{"compound": "(001) magnesium monoxide surface", "space_group": "Fm-3m", "system": "12.8 Å film", "method": "DFT-PBE", "E_vac − E_CBM [eV]": 1.65, "expt.": "MgO (rocksalt, Fm-3m): electron affinity 0.85 eV (300 K)"}
{"compound": "(001) sodium lanthanum oxide surface", "space_group": "I41/amd", "system": "14.2 Å film", "method": "r2SCAN+rVV10", "E_vac − E_CBM [eV]": 0.91}
{"compound": "Sn3S2Se3Te", "system": "sheet", "method": "PBE+D3", "E_vac − E_CBM [eV]": 5.31}
{"compound": "(0001) beta-trigermanium tetranitride surface", "space_group": "P63/m", "system": "6.2 Å film", "method": "DFT-r2SCAN", "E_vac − E_CBM [eV]": 4.88}
{"compound": "(11-20) Al4PAsSb2 surface", "space_group": "R3m", "system": "10.5 Å film", "method": "DFT-HSE06", "E_vac − E_CBM [eV]": 4.25}
{"compound": "(100) ordered Ga0.4Al0.6Sb surface", "space_group": "Imm2", "system": "6.5 Å film", "method": "DFT-r2SCAN", "E_vac − E_CBM [eV]": 4.74}
{"compound": "LiBGeO4", "space_group": "I-4", "system": "(100) surface, 6.8 Å film", "method": "DFT-PBE", "E_vac − E_CBM [eV]": 3.76}
{"compound": "LiI", "space_group": "Fm-3m", "system": "(001) surface, 14.8 Å film", "method": "HSE06@PBE", "E_vac − E_CBM [eV]": 1.36, "expt.": "LiI (Fm-3m): electron affinity 1.4 eV"}
{"compound": "(110) chalcopyrite copper indium disulfide surface", "space_group": "I-42d", "system": "9.7 Å film", "method": "DFT-r2SCAN", "E_vac − E_CBM [eV]": 4.30, "expt.": "CuInS2 (chalcopyrite, I-42d): electron affinity 4.04 eV"}
{"compound": "Ge2N2O", "space_group": "Cmc21", "system": "(010) surface, 5.8 Å film", "method": "DFT-PBE", "E_vac − E_CBM [eV]": 4.98}
{"compound": "(11-20) ordered InP0.2As0.8 surface", "space_group": "R3m", "system": "6.4 Å film", "method": "DFT-r2SCAN", "E_vac − E_CBM [eV]": 4.41}
{"compound": "(11-20) ordered InP0.8As0.2 surface", "space_group": "R3m", "system": "8.5 Å film", "method": "AM05", "E_vac − E_CBM [eV]": 3.74}